First-principles data

Task: estimate the r²SCAN result for orthorhombic LaNiC₂ (lanthanum nickel carbide) (space group #38).
Answer: density of states within about 0.2 eV of the Fermi energy 0.481 states/eV per atom, average vF 3.056 10⁵ m/s, GH 82.51 GPa, VRH Young's modulus 207.0 GPa, Poisson's ratio (Voigt–Reuss–Hill average) 0.254 and longitudinal sound speed in the polycrystalline material 6.151 km/s

Q: What does HSE06 give for tetragonal Pd₂CuIn (space group #123) (at the lattice parameters of Ag₂CuIn)?
A: The calculated energy band gap is 0.0 eV.

Q: What does GFN1-xTB (tight binding) give for rhombohedral Al₄BP₅ (space group #160)?
A: The compression modulus is 81 GPa.

Task: estimate the MACE-MPA-0 (machine-learned potential) result for monoclinic LiBO₂ (lithium metaborate) (space group #9).
Answer: ΔHf -2.5 eV per atom
Experimentally, LiBO2 (P21/c) has a formation enthalpy of -1032.2 kJ/mol (298.15 K).